First-principles data

At the r2SCAN level, Bi₂Ca₄O (I4/mmm) shows a bulk modulus of 50 GPa. According to LDA, Si₃Ge₂Sn (P3m1) has a bulk modulus of 77 GPa. According to PET-OMat-S (machine-learned potential), MoZr2N3 (P-3m1) has a bulk modulus of 249 GPa. According to MACE-MPA-0 (machine-learned potential), VTa₂CN₂ (Pm) has a bulk modulus of 215 GPa. At the PBEsol level, ordered Si₀.₅Ge₀.₅ (P3m1) shows a bulk modulus of 82 GPa. At the PET-OMat-S (machine-learned potential) level, Fe3CoPt3Ni5 (Pmm2) shows a bulk modulus of 146 GPa. According to PBE+D3, ordered BaHg₀.₅Zn₀.₅O₂ (P4/mmm) has a bulk modulus of 52 GPa. At the PET-MAD-S 1.6 (machine-learned potential) level, GaSc₂N₃ (P4/mmm) shows a bulk modulus of 204 GPa. According to r2SCAN, fcc Ag has a bulk modulus of 104 GPa. Measurements on it find a bulk modulus of 100 GPa (fcc). According to PET-OMAD-S (machine-learned potential), Zr4NbN5 (R-3m) has a bulk modulus of 253 GPa. According to PBEsol, Al2Au (Fm-3m) (on the lattice of Al2Cu) has a bulk modulus of 210 GPa. According to PBEsol, face-centered cubic Pd has a bulk modulus of 206 GPa. Experimentally, it has a bulk modulus of 195 GPa (corrected for zero-point effects). At the Stillinger-Weber (force field) level, Hg3ZnSSe3 (R3m) shows a bulk modulus of 59 GPa. At the PET-OMAD-S+D3(BJ) (machine-learned potential) level, LiKS (P6₃/mmc) shows a bulk modulus of 33 GPa. According to PBEsol, Cd₆S₂Se₃Te (P3m1) has a bulk modulus of 52 GPa. According to MACE-MPA-0 (machine-learned potential), Na2AgSn (P63/mmc) has a bulk modulus of 29 GPa. According to PET-OMat-S (machine-learned potential), LaCeSb₂Te₂ (P4mm) has a bulk modulus of 52 GPa. According to MACE-MPA-0 (machine-learned potential), MoW₂Si₆ (C222) has a bulk modulus of 303 GPa. At the CHGNet 0.3.0 (machine-learned potential) level, fcc Cu shows a bulk modulus of 171 GPa. Experiment gives it a bulk modulus of 137 GPa (fcc). At the PBE level, ZrVC₂ (P4/mmm) (lattice fixed to that of HfZrC₂) shows a bulk modulus of 126 GPa. At the PBE level, Ge3C (P3m1) shows a bulk modulus of 85 GPa. At the PBE+D4 level, ordered AlP₀.₅As₀.₅ (R3m) shows a bulk modulus of 80 GPa. According to SevenNet-l3i5 (machine-learned potential), Cr5P4I4 (P3m1) has a bulk modulus of 40 GPa. At the PBE level, CdPd (P6̄m2) (lattice fixed to that of AgCd) shows a bulk modulus of 58 GPa. According to MACE-MPA-0 (machine-learned potential), ordered AlP₀.₇₅Sb₀.₂₅ (Amm2) has a bulk modulus of 84 GPa. At the PBEsol level, Ca₃AsCl₃ (Pm3̄m) shows a bulk modulus of 41 GPa. According to MACE-MPA-0 (machine-learned potential), Ni₄PtCoFe₂ (Pmm2) has a bulk modulus of 207 GPa. According to LDA, BiZn₂Br (R3m) has a bulk modulus of 36 GPa. According to PBE, AlCuPt (F4̄3m) has a bulk modulus of 128 GPa. According to optB88-vdW, face-centered cubic Mg has a bulk modulus of 32 GPa. Experiment gives Mg (hcp, P63/mmc) a bulk modulus of 35 GPa (298 K). At the SevenNet-0 (machine-learned potential) level, bcc Co (remark: doubtful: the cell is unstable against strain in DFT) shows a bulk modulus of 84 GPa. Experimentally, Co (P63/mmc) has a bulk modulus of 181.5 GPa. At the LDA level, BiSnMn (Fmmm) shows a bulk modulus of 62 GPa.